According to revPBE+D3(BJ), Mg2HgZn2Te5 (R3m, No. 160) (remark: doubtful: it includes the strain energy of another functional's geometry) has a formation energy from the elements of -0.39 eV atom⁻¹.

At the HSE06@PBE level, ordered Hg0.5Zn0.5S(11-20) surface (P3m1, No. 156) (7.9 Å film) shows a calculated E_gap of 2.51 eV.

At the GGA-PBE level, ordered AlAs0.5Sb0.5(11-20) surface (P3m1, No. 156) (6.3 Å film) shows an ionisation energy of 5.15 eV.

According to r²SCAN, Ge6SiC(11-20) surface (P3m1, No. 156) (5.7 Å film) (remark: doubtful: it includes the strain energy of another functional's geometry) has a specific surface energy of 0.88 J m-2.

At the GGA-PBE level, carbon at the nitrogen position (site 5 of 6) in ScInAlN3 (P3m1, No. 156) (1 in 24) shows a substitution energy of 3.77 eV.

According to PET-OMat-S (machine-learned potential), Al4P2AsSb(11-20) surface (R3m, No. 160) (6.1 Å film) has a specific surface energy of 0.69 J m-2.

At the r²SCAN level, SrCa3Zn2N4 (Amm2, No. 38) shows an electron band mass of 1.26 m_e.

At the RPBE+D3(BJ) level, the (1 1 1) facet of vacancy-ordered double perovskite cesium hexachloroplumbate(IV) (Fm-3m, No. 225) (18.8 Å film) shows an electron affinity χ of 5.36 eV.

According to GGA-PBEsol, nitrogen at the oxygen position in stishovite (silicon dioxide) (1 in 16) has a substitution energy of 4.62 eV.

At the DFT-LDA level, a neutral Al-on-Cu antisite in CuAl3 (P4/mmm) (32-atom cell) (remark: doubtful) shows a DOS near EF (about ±0.4 eV) of 0.348 states/eV per atom.

According to PBE+D3(BJ), Al2AsBi(11-20) surface (R3m, No. 160) (4.2 Å film) has an ionisation energy of 5.05 eV.

According to SevenNet-l3i5 (machine-learned potential), TiVMn2B2 (Fmm2, No. 42) has an atomic volume of 9.9 A^3/atom.

At the GGA-PBEsol level, carbon at the nitrogen position (site 6 of 6) in YAlN2 (P3m1, No. 156) (5.56% C) shows a total spin magnetic moment of the cell of 1 Bohr magnetons and a largest local magnetic moment (spin contribution) of 0.292 Bohr magnetons.

According to rev-vdW-DF2, an atomically thin sheet of GeSb2Se4 (R3m, No. 160) (1 layer) (remark: doubtful) has an electron affinity χ of 4.97 eV.

At the B3LYP level, a neutral selenium vacancy defect (site 1 of 2) in K2Pt4Se3S3 (Cm, No. 8) (24-atom cell) shows a calculated largest Eg near the Fermi energy of 1.033 eV and a calculated occupied-unoccupied gap of 1.033 eV.

According to HSE03, a film with its surfaces parallel to the (10-10) planes of InGaAlAs3 (about 7 Å thick (on the ordered crystal's own axes), with Sb for the outermost As) has an ionisation energy of 4.29 eV.

At the GGA-PBEsol level, Nb5Te4 (I4/m, No. 87) shows a DOS near EF (about ±0.4 eV) of 0.606 states/eV per atom.

At the r²SCAN level, lead at the tin position in D019 Ni3Sn (1 in 6) shows a DOS near EF (about ±0.4 eV) of 0.732 states/eV per atom.

At the SevenNet-0 (machine-learned potential) level, a neutral carbon vacancy defect (site 1 of 5) in HfTa3WC5 (Cm, No. 8) (30-atom cell, from the pure elements) shows a defect formation energy of 1.07 eV.

According to revPBE, YScB4 (Immm) (remark: doubtful: it includes the strain energy of another functional's geometry) has a mixing enthalpy with respect to P6/mmm ScB2 and P6/mmm YB2 of 34.91 meV/atom.

At the SevenNet-l3i5 (machine-learned potential) level, MgZn2In2O6 (R3m) shows a formation energy from the elements of -1.66 eV atom⁻¹.

According to GGA-PBEsol, Hf3ZrCN(0 1 0) surface (Amm2, No. 38) (15.1 Å film) has a DOS near EF (about ±0.2 eV) of 0.620 states/eV per atom.

According to DFT-LDA, ScTlS2(11-20) surface (P63/mmc, No. 194) (9.5 Å film) has an ionisation energy of 4.53 eV.

At the WC level, FeCo2Ni(1 1 0) surface (P4/mmm, No. 123) (6.9 Å film) shows a DOS near EF (about ±0.2 eV) of 1.198 states/eV per atom, a spin polarization around the Fermi energy of -67.81 % and a largest local magnetic moment (spin contribution) of 2.897 Bohr magnetons.

At the SevenNet-l3i5 (machine-learned potential) level, monoclinic Cr5Te8 shows a formation energy from the elements of -0.26 eV atom⁻¹.

At the SevenNet-0 (machine-learned potential) level, ordered Sc0.5Al0.5N (P4/mmm, No. 123) shows an ω_max(Γ) of the simulation cell of 647.3 cm-1 and a mixing enthalpy with respect to Fm-3m ScN and Fm-3m AlN of 166.1 meV/atom.

At the HSE06@PBE level, the (1 1 0) facet of aluminum antimonide (AlSb) (4.4 Å film) shows a calculated smallest direct gap of 2.136 eV. Measurements on bulk AlSb (F-43m) find a smallest direct gap of 2.22 eV (300 K, optical).

At the GGA-PBEsol level, Mg2ZnO3(10-10) surface (P-3m1, No. 164) (5.2 Å film) shows a calculated smallest direct gap of 1.334 eV.

At the rev-vdW-DF2 level, a neutral monovacancy in germanium (Ge) (R-3m, No. 166) (under +1.6% of biaxial strain in the (111) plane, 32-atom cell, from the pure elements) shows a defect formation energy of 2.38 eV. In experiments on Ge (Fd-3m), the vacancy formation energy is 192.9 kJ/mol.

At the HSE level, rutile-type zirconium oxide(0 0 1) surface (9.7 Å film) shows a calculated E_gap of 5.41 eV. In the lab, ZrO2 (phase not stated) shows a band gap of 5.8 eV (gate oxide).

At the r2SCAN+D3(BJ)-ATM level, antimony at the selenium position (site 2 of 3) in ordered GeS1.4Se0.6 (P3m1, No. 156) (1 in 12) (remark: doubtful: it includes the strain energy of another functional's geometry) shows a substitution energy of 0.54 eV.

At the PET-OMAD-S (machine-learned potential) level, ordered Si2.5Ge1.5C (I-4m2, No. 119) shows a modulus of rigidity (Hill average) of 62.90 GPa, an E_VRH of 158.9 GPa, a single-crystal elastic constant C11 of 197.0 GPa, a single-crystal elastic constant C12 of 55.12 GPa, a single-crystal elastic constant C13 of 77.99 GPa and a single-crystal elastic constant C33 of 192.5 GPa.